| crystal | case | method | WBI between Au and the ligand's donor C | Au–O(water) Wiberg bond order |
|---|---|---|---|---|
| [Au(C5H7O2)(H2O)] dissolved in water | linear, singlet, ligand bound by 1 C; ligand, in any protonation state: acetylacetonate | ωB97M-V/SMD//B3LYP-D4 with no outer waters | 0.52 | 0.22 |